First-principles data

Si substituting for Al at the IrAl(110)/Ta-terminated WC-type TaN(0001) coincidence interface, 1 solute per 1.14 nm², 9:16 surface unit cell match, twist angle 5.9°, TaN strain -0.4% and -4.2% by r2SCAN (remark: this method missed its lab check; an idealized interface, with no sites tried inside the TaN; the host has moments that may be an artifact; the conductor would break within itself first) -> Rice-Wang strengthening energy per solute atom (positive = strengthening, negative = embrittling), solute remaining on the IrAl surface -0.26 eV, ΔW_sep (solute on the IrAl fracture surface) -0.04 J/m2
the reactant complex of the gas-phase ligand exchange WOF4 + SiH3N(CH3)2 → WO(N(CH3)2)F3 + SiH3F, singlet by ωB97X-D3(BJ) -> W–F distance (bond broken in the reaction) 1.87 Å, MBO of the W–F bond that breaks in the reaction 0.94, Si–N distance (bond broken in the reaction) 1.79 Å, MBO of the Si–N bond that breaks in the reaction 0.90, d(W–N) for the bond formed by the reaction 2.45 Å, bond order (Mayer) of the W–N bond formed on going from reactants to products 0.28
NH3-promoted aqueous-phase hydrolysis of the Si-N linkage in the Si(CH3)(OH)2-NHSiH3 cluster representing SiCN, associative pathway, 3 additional explicit waters, etchant concentration 1 mol/L by ωB97M-V/SMD//B3LYP-D4 (remark: this method missed its lab check; the change with temperature is unreliable; ωB97M-V's Si-N barriers are far below those from measured etch rates) -> activation free energy at 80 °C (largest rise from the reactants or any earlier minimum) 93.5 kJ mol⁻¹, log10 k (Eyring, per bond, k in s⁻¹, 80 °C, 1 M etchant) -1.0
a CuInP2S6-type monolayer of CuBiP2Se6 at the transition state of uniform polarization reversal, the polar form is taken with its dipole pointing up, doped by two symmetric gates, carriers at 300 K, atoms held fixed by LDA (remark: not checked against measurements) -> electronic free energy relative to its polar form with 10×10¹³ holes per cm² -84.14 meV per 10-atom cell, electronic free energy relative to its polar form with 3×10¹³ holes per cm² -6.5 meV per 10-atom cell, electronic free energy relative to its polar form with 1×10¹³ holes per cm² 21.58 meV per 10-atom cell, electronic free energy relative to its polar form with no carriers 36.78 meV per 10-atom cell, electronic free energy relative to its polar form with 1×10¹³ electrons per cm² 39.21 meV per 10-atom cell, electronic free energy relative to its polar form with 3×10¹³ electrons per cm² 38.59 meV per 10-atom cell
the second intermediate in the aqueous cleavage of the Si-H bond of SiH2(NH2)-H (a cluster model of hydrogen-rich nitride or polysilazane) by HF, 3 further explicit waters, etchant at 1 mol/L, associative path; at this point: adduct by ωB97M-V/SMD//B3LYP-D4 -> Wiberg bond index of the Si–H bond to the leaving group 0.84, IAO partial charge of the central Si 1.01 e, IAO-derived partial atomic charge on the H being displaced -0.25 e
aqueous-phase scission of the silicon–oxygen bond in Si(OH)2F-OSiH3 (a molecular model for SiO2) by the HF2⁻ ion, 2 additional explicit water molecules, 1 M etchant, associative pathway, not the lowest path found by ωB97M-V/SMD//B3LYP-D4 (remark: this method missed its lab check) -> activation free energy at 25 °C (largest rise from the reactants or any earlier minimum) 32.9 kJ mol⁻¹
clean Ru(10-10) surface after uptake of 26.2 F atoms/nm², simulation cell with a 0.92 nm² cross-section parallel to the surface by r2SCAN+rVV10 (remark: a rebuilt layer, which a real surface needn't reach; its electronic state is in doubt; r2SCAN+rVV10's magnetism here may be an artefact) -> mean Bader charge on the unmodified surface, lifted Ru bonded to 6 added F -0.04 e, mean Bader charge of lifted surface Ru bonded to 6 F from the added atoms, after modification 2.04 e, ⟨d_Ru–Ru⟩ of intact back bonds prior to surface modification (lifted surface Ru bearing 6 added F) 2.697 Å, mean Ru–Ru back-bond length after modification (intact bonds, lifted surface Ru bound to 6 added F) 3.069 Å
bare r-SnO2(110) (rutile phase), N atom (in C2H6N; bonded to 2 C, and to Sn of the surface) of reacted HfCp(NMe2)3 (split into C9H17HfN2 (on O) and C2H6N (on Sn)), areal coverage of 0.78 per square nanometer by r2SCAN ΔSCF on r2SCAN+rVV10 geometries (remark: not checked against measurements; other products may be lower) -> core-level N 1s binding-energy shift relative to N bonded to 2 C and Hf in gaseous HfCp(NMe2)3, a mean over 3 such atoms 0.73 eV, initial-state component of the N 1s core-level shift (CLS) with respect to N bonded to 2 C and Hf in the free HfCp(NMe2)3 molecule, averaged over the 3 such atoms 2.02 eV, final-state component of the N 1s XPS shift relative to N with 2 C and Hf neighbors in gaseous cyclopentadienyltris(dimethylamido)hafnium, a mean over 3 such atoms -1.29 eV
bare InAs (110) substrate, Mo atom (in ClMoO2; bonded to 2 O and Cl, and to As of the surface) of the adsorbed product of the step MoO2Cl2 → MoO2Cl* + Cl*, areal coverage of 0.64 per square nanometer by HSE06 ΔSCF on r2SCAN+rVV10 geometries (remark: its lab check passed, but had no case like this; its calibration, in a metal, may not carry over; the product may have lower forms; less sure, as electrons probably drifted into a level that the hole pulls down; functionals disagree widely; less sure for a transition metal in a compound) -> binding energy E_b of the molybdenum 3d5/2 level with respect to the vacuum level of the surface without adsorbates (calibrated to one measured line) 236.29 eV
pristine (0001) facet of α-phase Al2O3, F atom (bonded to Ti) of intact adsorbed TiF4, areal coverage of 0.73 per square nanometer by r2SCAN on r2SCAN+rVV10 geometries (remark: partly dissociated, with a bond stretched by over 18%) -> ground-state q_Bader(F) -0.55 e
Si2N2O in Cmc21, C on N's site next to O on N's site, charge +1, spin 1/2, about C1 symmetry, nucleus: O with 3 Si at 1.76 to 1.80 Å, part of the defect, 2.8 Å from the atom with the most spin by HSE06 -> ¹⁷O isotropic hyperfine coupling constant 1.79 MHz, A_dip(¹⁷O) (A∥ = A_iso + 2A_dip) 0.17 MHz, ¹⁷O quadrupole coupling constant 6.40 MHz, η 0.07, site spin magnetisation (Voronoi-cell integration) 0.000 electrons, l = 1 component of the spin population in the atom's PAW sphere -0.001 electrons
Br-modified Si(100) (6.8 Br atoms/nm² added to the clean p(2×2) buckled-dimer surface), recoil ejection of SiBr from the surface, SiBr recoiling as a unit along the outward normal, bound to the surface by 3 Si–Si bonds, its Si initially 2.10 Å below the uppermost atom, 1.18 nm² supercell at 0 K by r2SCAN -> pre-kick average length of its Si-Si surface bonds 2.37 Å, initial Si-Br bond length within the group 2.22 Å, group Bader charge q_Bader before recoil -0.06 e